DFT-r2SCAN run on TiPt2PdSi4 (#6), antimony on the silicon site (Sb_{Si}) (site 1 of 4), 25% Sb substitution finished: density of states N(E) averaged over approximately EF ± 0.4 eV = 0.523 states/eV per atom
DFT-PBEsol run on TiNbRu2 (#123), neutral titanium vacancy (V_{Ti}), 32 atoms per supercell finished: average outward breathing displacement of the defect's nearest neighbours = 0.003 Å, largest host-atom relaxation distance = 0.083 Å
DFT-r2SCAN run on Sn2Si3C2Ge3 (Cm) finished: theoretical energy band gap = 0.00 eV
DFT-PBE run on AuBiTe4 (#10), (100) facet, 5.9-Å-thick slab finished: work function = 4.90 eV
DFT-PBEsol run on MnP-type NiSi (Pnma), (100) surface, 7.7 Å film (remark: doubtful) finished: density of states N(E) averaged over approximately EF ± 0.2 eV = 0.562 states/eV per atom
DFT-r2SCAN run on Ru2PtNi2Al5 (#123), (110) facet, 4.3-Å-thick slab finished: work function = 4.85 eV
DFT-PBEsol run on Ga5AlN6 (#156), oxygen on the nitrogen site (O_{N}) (site 6 of 6), 5.56% O substitution finished: theoretical maximum bandgap in the neighbourhood of the Fermi energy = 1.698 eV, theoretical highest occupied to lowest unoccupied eigenvalue gap = 0.000 eV
MACE-MPA-0+D3(BJ) (machine-learned potential) run on Cd2AsPSe6 (#146), 2D sheet, 1 monolayer finished: energy of cleavage = 0.34 J/m2
DFT-PBE run on ordered NiGe0.5Si0.5 (#25) finished: E_f = -0.30 eV/atom
DFT-PBEsol run on PbSb2O6-type SrSb2O6 (P-31m), neutral Sb vacancy, 27-atom cell finished: M_tot per cell = 5 μ_B, largest local spin magnetic moment μ_spin = 0.607 μ_B
PBE+D3(BJ) run on WVS4 (#12) finished: a = 24.21 Å, unit-cell edge length b = 3.150 Å, c-axis length = 5.459 Å, density ρ = 5.944 g cm⁻³, average nearest-neighbor distance = 2.359 Å, lattice parameter β (conventional cell) = 103.0 deg
MACE-MPA-0 (machine-learned potential) run on HgZn2S3 (P63mc), neutral Zn vacancy (site 2 of 2), 36-atom cell, from the pure elements finished: formation energy = 3.31 eV